DFT results

[r2SCAN meta-GGA] tetragonal CaCoSi [P4/nmm, tetragonal]: calculated density = 3.86 g/cm^3, energy above the convex hull of competing phases = 8 meV atom⁻¹, crystal binding energy relative to isolated atoms = 4.30 eV/atom, total density of states (TDOS) at EF = 0.43 per eV per atom
[Boltzmann equation in r2SCAN+rVV10] AuAlO2 [I41/a], temperature: 300: average κL at room temperature (BTE, r2SCAN) = 4.98 W/mK